{"compound": "Hf6Sc2In", "space_group": "Immm", "method": "HSE06", "volume per atom [Å³ per atom]": 23}